DFT results

crystal; space group; functional; magnetic moment [μB/atom]
NaAcSb2Te; P4/nmm; r2SCAN+rVV10; 0.00
Ba2Mg3Cd; R-3m; r2SCAN; 0.00